Simulation summary

harmonic transition-state theory on rev-vdW-DF2 gives the reaction Ru(CH2CHCHCH2)(PhEt)* → Ru(cyclo[C(CHCH3)CHCHCHCHCH])(CH2CHCHCH2)* + H* on Ru(0001) (PhEt: ethylbenzene) (remark: this method missed its lab check on barriers) a log10(k<sub>1</sub>/s⁻¹), forward step, T = 200 °C of 9.2, a log10(k<sub>1</sub>/s⁻¹), forward step, T = 300 °C of 9.9, a log10(k<sub>1</sub>/s⁻¹), forward step, T = 400 °C of 10.4, a common logarithm of the rate constant of the back reaction in s⁻¹ per site, at 300 °C and unit coverages of -1.9 and a log10 of the reactive sticking coefficient at 300 °C of 0.0.

ωB97M-V//ωB97X-D3(BJ) gives the gas-phase abstraction TiCpCl3 + H → TiCpCl2 + HCl (remark: this method missed its lab check on transition metals' reaction enthalpies) an enthalpy change of the reaction at 298 K of -105.8 kJ/mol, a ΔG of reaction at 100 °C and 1 bar of -121.6 kJ/mol, a ΔG of reaction at 200 °C and 1 bar of -125.3 kJ/mol, a ΔG of reaction at 300 °C and 1 bar of -128.7 kJ/mol and a ΔG of reaction at 400 °C and 1 bar of -131.8 kJ/mol.